DFT results

| Formula | Space group | Case | Theory | Remark | Result |
|---|---|---|---|---|---|
| surface decomposition of NH$_{2}$* to NH* + H* on the Al termination of Al$_{3}$Ti(110) | - | - | r2SCAN+rVV10//rev-vdW-DF2 | not checked against measurements | ΔE of reaction with adsorbates at infinite separation -0.12 eV |
| t-HfO$_{2}$ (100) slab in vacuum (P42/nmc, 8 cation layers) | - | indexed with a = 3.6 Å, b = 3.6 Å, c = 5.2 Å, coverage of 4 H$_{2}$O per 37 Å² on each surface | r2SCAN on r2SCAN+rVV10 geometries | the same calculation in r2SCAN+rVV10 missed its lab check; it may have no barrier to the lower form; rough, as the bare film leaves this phase; only metastable | integral adsorption energy per H$_{2}$O, starting from the uncovered film (negative for exothermic uptake) -1.082 eV |
| amorphous ZrO$_{2}$ film on amorphous Al$_{2}$O$_{3}$ | - | O atom (bonded to 4 Zr at 2.02 to 2.82 Å; 5.7 Å into the amorphous ZrO2 from the interface) in a stack | PBEsol ΔSCF on HSE06 geometries | atoms' shifts narrowly missed their lab check; one small model of the interface | core-level shift (CLS) of O 1s from its mean binding energy at interior sites of the amorphous ZrO$_{2}$ -0.24 eV; O 1s binding energy shift without final-state screening, measured from the average line inside the amorphous ZrO$_{2}$ -0.23 eV; final-state screening component of the O 1s XPS shift from the mean line in the bulk-like region of the amorphous ZrO$_{2}$ -0.01 eV |
| a-InGaZnO$_{4}$ obtained at a quenching rate of 3 K ps⁻¹ | - | In atom (bonded to 6 O; 3.72 Å from the defect) at interstitial H (charge -1; as H on metal; nearest metals Zn at 1.8 Å, In at 1.9 Å, Zn at 2.5 Å, In at 3.4 Å and Zn at 3.5 Å) | LAK on r2SCAN geometries | such values missed their lab check, which had only other elements; a learned potential made the glass; usually not the lowest form at this charge; includes a lasting rearrangement of the glass | indium-115 quadrupolar coupling C_Q -165 MHz |
| amorphous 2:3:1 indium-gallium-zinc oxide | - | Zn atom (neighbours O at 1.90, 1.99, 2.00 and 2.11 Å; nearest metal Ga at 2.82 Å; 5.11 Å from the defect) at an O vacancy (charge +1; the missing O was bonded to 1 In, 1 Ga and 1 Zn; nearest metals In at 1.9 Å, Zn at 2.3 Å, Ga at 2.6 Å, In at 3.0 Å and In at 3.2 Å) | HSE06 on r2SCAN geometries | not checked against measurements; a learned potential made the glass; the isotropic part lacks core polarization; this form is never the stable one in HSE06 | isotropic value of the ⁶⁷Zn hyperfine A tensor 9.9 MHz; ⁶⁷Zn hyperfine coupling A$_{xx}$ (smallest-magnitude principal value) 9.5 MHz; intermediate-magnitude principal value of the ⁶⁷Zn hyperfine tensor 9.6 MHz; ⁶⁷Zn hyperfine principal value (largest in magnitude) 10.6 MHz |
| Cu$_{2}$O(100) with bridging OH at an areal density of 5.6/nm², standing in for copper's native oxide | - | reaction AcOH → OAc* + H* (by O-H scission; AcOH = acetic acid), supercell area of 1.43 nm² | r2SCAN+rVV10 | - | partial charge of the reacting Cu atom at the transition state from Bader analysis 0.69 e; partial charge of the reacting H atom at the transition state from Bader analysis 0.65 e |
| gaseous VO2Br | - | name: bromodioxovanadium | binary-encounter-Bethe (BEB) theory on Hartree-Fock orbitals with an ωB97M-V threshold | not checked against measurements; Hartree-Fock's electronic state may differ from DFT's | total electron-impact ionization cross section at 12 eV 0.106 Å²; total electron-impact ionization cross section at 15 eV 0.938 Å²; total electron-impact ionization cross section at 20 eV 2.99 Å²; total electron-impact ionization cross section at 30 eV 5.84 Å²; total electron-impact ionization cross section at 50 eV 8.27 Å²; total electron-impact ionization cross section at 70 eV 8.93 Å² |
| gas-phase reaction Zr2F8 → 2 ZrF4 | - | - | ωB97M-V//PBE0-D3(BJ) | not checked against measurements | ΔH$_{diss}$(298 K) 97.2 kJ/mol |
| ZnF2(110) | - | reaction Zn* + 2 F* + 2 Hacac(g) → Zn vacancy + Zn(acac)2(g) + 2 HF(g) at a top Zn atom (originally bonded to 5 F), 1.65 nm² cell | ωB97M-V//r2SCAN+rVV10 | r2SCAN+rVV10 missed its lab check on which materials etch | ΔE$_{overall}$ per atom removed 2.69 eV |
| amorphous In-Ga-Zn oxide (In:Ga:Zn = 4:2:3) | - | Zn atom (neighbours O at 1.88, 1.96, 1.97 and 2.02 Å; nearest metal Zn at 2.98 Å; 2.59 Å from the defect) at interstitial H (charge +1; as a hydroxyl; nearest metals Zn at 2.4 Å, In at 2.5 Å, Zn at 2.6 Å, In at 2.7 Å and Ga at 3.0 Å) | r2SCAN meta-GGA | not checked against measurements; a learned potential made the glass; without the cell's charged background, about 0.2 eV higher per unit of positive charge; with the core hole its sign may differ | initial-state zinc 1s core-electron binding energy minus its mean value in the film without defects 0.34 eV; Zn 1s binding energy shift without final-state effects, relative to the same atom in the absence of the defect 0.58 eV |
| the reaction PF2* → PF* + F* on Si-terminated tetragonal MoSi2(112) | - | - | harmonic transition-state theory on rev-vdW-DF2 | this method missed its lab check on barriers | log10 of the rate constant of the forward reaction in s⁻¹ at 200 °C 5.6; log10 of the rate constant of the forward reaction in s⁻¹ at 300 °C 6.7; log10 of the rate constant of the forward reaction in s⁻¹ at 400 °C 7.6; 300 °C reverse rate constant per site at unit coverages, log10(k/s⁻¹) -5.4 |
| an adlayer of C2H4 on Si-terminated IrSi(011) (axes b < a < c) | - | 1.57 nm² cell | rev-vdW-DF2 | at best metastable in rev-vdW-DF2; a forced packing, past saturation | Φ at 7.0 adsorbates per nm² 4.03 eV; Δq$_{Bader}$ per adsorbate (mean, negative for electron gain) at 7.0 nm⁻² -0.62 e |
| La substituting for Hf paired with an O vacancy at the 180° domain wall on (110) in polar orthorhombic (Pca2₁) Hf$_{0.5}$Zr$_{0.5}$O$_{2}$ | - | with the tetragonal pattern reversed and the polar layers in register, cations ordered in planes that alternate along c, charge +1, defect at (0, 0, 0) and (0.25, -0.25, 0.25) of the non-polar parent's cell, 3-fold O site, one defect per 74 Å² of wall, wall moving with oxygen crossing the cation plane | LDA on r2SCAN+rVV10 geometries | not checked against measurements; depends on the cell's width | total barrier to moving the same area of domain wall with no defect present 0.257 eV |
| cadmium telluride (CdTe) | No. 216 | laterally shifted antiphase boundary on (110), translation state displaced in-plane from the ideal structure, recurring with a period of 30 Å | TASK on r2SCAN geometries | not checked against measurements; a shift away from the gap comes only from the repetition | calculated bandgap narrowing 0.037 eV; VBM shift relative to the perfect crystal 0.095 eV; conduction band offset relative to the perfect crystal (positive upward) 0.058 eV |
| reaction Ru(Me-amd)(CO)2* → Ru(CO)2* + Me-amd* on Ru(10-15) | - | Me-amd: N,N'-dimethylacetamidinate | rev-vdW-DF2 | this method missed its lab check | activation energy (E$_{a}$) relative to the adsorbed reactant state 0.22 eV |
| wurtzite GaN doped with 16.7% Gd on the cation sites | - | (0001) epitaxial film, +2% biaxial strain, alloy modeled by one Ga$_{40}$Gd$_{8}$N$_{48}$ SQS | DFT (PBEsol) | not checked against measurements | ε$_{⊥}$^S (static, E ⊥ c) 12.02; static dielectric tensor component ε$_{33}$ at fixed strain 14.23 |
| amorphous SiO$_{2}$ film surface with an areal OH density of 4.1/nm² | - | reaction [C6H4N3]* + Mo(CO)6 → [C6H4N3]Mo(CO)5* + CO at a full inhibitor layer of benzotriazole (bound by benzotriazole + OH* → C6H4N3* + H2O; 2.1 per nm²), supercell area of 1.45 nm² | HSE06-D3(BJ)//r2SCAN+rVV10 | not checked against measurements; one patch of a glass that a learned potential made; the slab has a lower form | ΔE$_{r}$ for forming the adsorbed products from the non-interacting reactants -0.13 eV; energy of the separated products relative to the separated reactants 0.07 eV |
| nickel silicide (NiSi$_{2}$) | No. 225 | cell and coordinates from the r²SCAN meta-GGA | r2SCAN + Boltzmann transport with a constant mean free path | not checked against measurements | transverse orbital magnetoresistance Δρ/ρ at Bλ = 100 T nm (averaged over three axes) 1.0 %; transverse orbital magnetoresistance Δρ/ρ at Bλ = 1000 T nm (averaged over three axes) 35 %; ordinary (orbital) longitudinal magnetoresistance averaged over three axes at a field–mean-free-path product of 100 T nm 0.65 %; ordinary (orbital) longitudinal magnetoresistance averaged over three axes at a field–mean-free-path product of 1000 T nm 12 % |
| alpha-quartz GeO$_{2}$ | No. 152 | F atom occupying an O lattice site ($\mathrm{F_{O}}$), charge -1, atom: F with 1 Ge at 1.88 Å, part of the defect | r2SCAN meta-GGA | - | ground-state partial charge on fluorine from Bader analysis -0.79 e |
| the reaction Cu(acac)2* → Cu(CH3C(O)CHC(CH2)O)(acac)* + H* on Al-terminated θ-CuAl2(001) precovered with 3.8 CH3 per nm² | - | 1.83 nm² cell, acac: acetylacetonate | harmonic transition-state theory on rev-vdW-DF2 | this method missed its lab check on clean surfaces' barriers; the surface itself rearranges; the search may have missed a lower arrangement of the layer; may be too fast, as any rise to the separated fragments isn't counted | log10 of the reactive uptake coefficient at 300 °C, excluding site blocking by the layer 0.0 |
| cubic Dy$_{2}$O$_{3}$ | - | Cl interstitial ($\mathrm{Cl_{i}}$) | r2SCAN meta-GGA | the spin is unsure; a lower state may be missing | unpaired-electron count n$_{unp}$ at a net charge of +1 0.0 |
| a-In-Zn-O (cation ratio In:Zn = 1:1) | - | In atom (with a share of the trapped electrons; neighbours O at 2.09, 2.12 and 2.34 Å; nearest metal Zn at 2.95 Å; 3.65 Å from the defect) at interstitial H (charge -1; as a hydroxyl; nearest metals Zn at 2.7 Å, In at 2.7 Å, In at 2.8 Å, Zn at 2.8 Å and In at 3.0 Å) | r2SCAN meta-GGA | not checked against measurements; a learned potential made the glass; it may ionize in a larger cell; metals trap two of the electrons, and in HSE06 such forms are almost never as stable as charge +1; includes a lasting rearrangement of the glass; without the cell's charged background, about 0.2 eV higher per unit of positive charge; with the core hole its sign may differ | initial-state indium 1s core-electron binding energy minus its mean value in the film without defects 0.61 eV; In 1s binding energy shift without final-state effects, relative to the same atom in the absence of the defect 0.55 eV |
| a-In-Ga-O (cation ratio In:Ga = 1:1) | - | O atom (neighbours Ga at 1.89 Å (which has 4 O), In at 2.08 Å (4 O), In at 2.18 Å (5 O); 2.12 Å from the defect) at an O vacancy (charge +2; the missing O was bonded to 2 In and 1 Ga; nearest metals In at 2.2 Å, In at 2.4 Å, Ga at 2.8 Å, Ga at 3.1 Å and Ga at 3.4 Å), broadened by 1 eV, energy scale aligned to the experimental peak of ZnO | r2SCAN with half a core hole | not checked against measurements; a learned potential made the glass; includes a lasting rearrangement of the glass | oxygen K-edge photoabsorption cross section at peak 1 of 6 1.07 Mb; X-ray absorption cross-section σ at the 2nd of 6 O K-edge peaks 0.86 Mb; O K-edge XANES peak cross-section (peak 3 of 6) 0.85 Mb; peak absorption cross section σ$_{peak}$ at the oxygen K edge (4th peak out of 6) 0.75 Mb; peak absorption cross section σ$_{peak}$ at the oxygen K edge (5th peak out of 6) 0.57 Mb; peak absorption cross section σ$_{peak}$ at the oxygen K edge (6th peak out of 6) 0.41 Mb |
| gaseous EtCpH | - | name: 1-ethylcyclopentadiene | binary-encounter-Bethe (BEB) theory on Hartree-Fock orbitals with an ωB97M-V threshold | not checked against measurements | peak position of the electron-impact ionization cross section 74 eV |